Q: What does DFT-r2SCAN give for Mg4Cu3Zn11 (C2/m, #12)?
A: The density ρ is 6.25 g cm⁻³, the cohesive energy Ec is 2.08 eV/atom and the N(EF) is 0.224 per eV per atom.

Q: What does DFT-r2SCAN give for CuSi2 (Fm-3m, #225)?
A: The density ρ is 4.50 g cm⁻³, the ΔE vs. competing phases is 287 meV/atom, the cohesive energy Ec is 4.16 eV/atom and the N(EF) is 0.31 per eV per atom.

Q: What does DFT-r2SCAN give for Zr2SiO6 (P21/c)?
A: The density ρ is 4.99 g cm⁻³, the ΔE vs. competing phases is 76 meV/atom and the cohesive energy Ec is 7.13 eV/atom.

Task: estimate the DFT-r2SCAN result for TiVSn (P6_3/mcm, #193).
Answer: density ρ 6.91 g cm⁻³, ΔE vs. competing phases 131 meV/atom, cohesive energy Ec 4.41 eV/atom and N(EF) 0.60 per eV per atom